formula  symmetry  functional  remark  result
monoclinic Ca2BaCs2Se4  C2/m  GGA-PBEsol  doubtful  hole effective mass (harmonic mean over directions) 1.188 m0
monoclinic ordered Cs0.5Rb0.5GaS2  C2  r²SCAN+SOC  -  hole effective mass (harmonic mean over directions) 1.986 m0
hexagonal ordered Cs0.5Rb0.5LuO2  P-6m2  AM05  -  hole effective mass (harmonic mean over directions) 1.544 m0
Ag2H6N2IBr  Pm  GGA-PBEsol  -  hole effective mass (harmonic mean over directions) 1.563 m0; Hill-averaged shear modulus GH 5.09 GPa; Young's modulus (Voigt–Reuss–Hill average) 13.03 GPa; highest phonon frequency at q = 0 for the cell used in the calculation 3357 cm⁻¹; alloy formation enthalpy from the P21/m parent compounds AgH3NBr and AgH3NI 2.741 meV/atom; polycrystalline Poisson's ratio ν (Hill average) 0.281
Sr4S3Se  Pm-3m  mBJ  -  hole effective mass (harmonic mean over directions) 0.644 m0
trigonal ordered Rb0.5Na0.5ZnP  P-3m1  GGA-PBEsol  -  hole effective mass (harmonic mean over directions) 0.191 m0; Hill-averaged shear modulus GH 29.08 GPa; Young's modulus (Voigt–Reuss–Hill average) 70.92 GPa; second-order elastic constant C11 131.7 GPa; second-order elastic constant C12 38.57 GPa
orthorhombic AlNaPoTe  Ima2  vdW-DF-C09  doubtful  hole effective mass (harmonic mean over directions) 0.584 m0
monoclinic AlNaS2  C2/c  DFT-LDA  doubtful  hole effective mass (harmonic mean over directions) 0.650 m0